Compound	Symmetry	Case	Theory	Calculated band gap [eV]	measured
GeSi3	R3m	+2% biaxial strain in the (0001) plane, other dimensions held	HSE03	0.90	-
GaBAsP	R3m	ε_[1-100] = +1.5%, uniaxial	GW (G₀W₀@PBE)	1.32	-
W3Mo3B2P2	Amm2	biaxial ε∥ = +1%, (001) plane	LDA	0.00	-
InAu3Se2	Pmma	-	HSE06+D3(BJ)	0.00	-
Li2NiH4	I4/mmm	-	r2SCAN	0.79	-
Zn5S2Se2Te	I-4m2	-	HSE06	2.04	-
monoclinic MnSb2S4	-	biaxial ε∥ = +1.5%, (001) plane	rev-vdW-DF2	0.32	unstrained MnSb2S4 (phase not stated): band gap 1.0 eV (600 to 750 K, thermal gap, electrical conductivity)
TaTi2RuSi4	Pmmm	-	MS2	0.00	-